Calculated properties

1. Ti6AgIn5 (Cmmm): r2SCAN incompressibility 101 GPa
2. SrPt2CuGa (No. 119): r2SCAN N(E_F) including spin-orbit coupling 0.39 per eV per atom
3. Ag2Al (No. 189): r2SCAN 11 component of the elastic stiffness tensor in Voigt notation 171 GPa, 12 component of the elastic stiffness tensor in Voigt notation 80.2 GPa, 13 component of the elastic stiffness tensor in Voigt notation 71.5 GPa, 33 component of the elastic stiffness tensor in Voigt notation 188 GPa, 44 component of the elastic stiffness tensor in Voigt notation 29.9 GPa
4. BiGaO4 (No. 65): r2SCAN 6s orbital population per Bi atom (occupied states) 1.0, bismuth 6s band centre (filled states only, Fermi level at zero) -9.24 eV, 6p orbital population per Bi atom (occupied states) 1.1, bismuth 6p band centre (filled states only, Fermi level at zero) -4.35 eV, 4s orbital population per Ga atom (occupied states) 0.5, gallium 4s band centre (filled states only, Fermi level at zero) -5.85 eV
5. LaPdGaN (No. 129): r2SCAN Ga quadrupolar coupling constant C_Q (absolute value) 34.3 MHz, highest-frequency Ga NQR line 17.1 MHz, V_zz(N) 0.12 ×10²¹ V/m², (V_xx − V_yy)/V_zz at the N site 0.00, N quadrupolar coupling constant C_Q (absolute value) 0.059 MHz, highest-frequency N NQR line 0.044 MHz
6. PbHf(AsO4)2 (No. 12): HSE06 calculated E_gap 5.32 eV
7. Ba3Al2Si4 (No. 12): r2SCAN G 41.3 GPa, Young's modulus 98.8 GPa, Poisson ratio (ν) 0.20, density 3.98 g/cm^3, B 53.3 GPa, universal anisotropy index (5G_V/G_R + K_V/K_R − 6) 0.08
8. Hg3Tl6SeS2 (No. 12): r2SCAN+rVV10 5d orbital population per Hg atom (occupied states) 9.9, mercury 5d band centre (filled states only, Fermi level at zero) -7.15 eV, 6s orbital population per Tl atom (occupied states) 1.8, thallium 6s band centre (filled states only, Fermi level at zero) -5.39 eV, 6p orbital population per Tl atom (occupied states) 1.3, 4p orbital population per Se atom (occupied states) 4.4